crystal	symmetry	case	method	remark	E$_{vac}$ − E$_{VBM}$ [eV]	observed
α-quartz SiO2	P3121	(0001) surface, 16.4 Å film	HSE06+D3(BJ)	-	9.59	SiO2 (amorphous): ionisation energy 9.4 eV
galena (PbS)	-	(001) surface, film thickness 14.8 Å	HSE06@PBE	-	4.61	PbS (Fm-3m): ionisation energy 5 eV (photoemission threshold)
perovskite BaZrS$_3$(001) slab	Pnma	film thickness 6.9 Å	GGA-PBEsol	-	6.00	-
CsRbTiF$_6$(11$\bar{2}$0) slab	P3m1	film thickness 12.1 Å	GGA-PBE	-	7.75	-
AuBr	-	I substituting for Br in a sheet, 1 in 18	LDA	doubtful	5.20	-
Zn2SSe	Pmc21	(010) surface, 20.5 Å film	GGA-PBE	-	5.71	-
Al$_2$Se$_3$(010) slab	Cc	film thickness 13.4 Å	PBEsol+D3	-	5.92	-
2H-ZnSe(10$\bar{1}$0) slab	-	film thickness 7.0 Å	PBEsol+D3(BJ)	-	5.77	ZnSe (F-43m): ionisation energy 6.82 eV (vacuum-cleaved surface)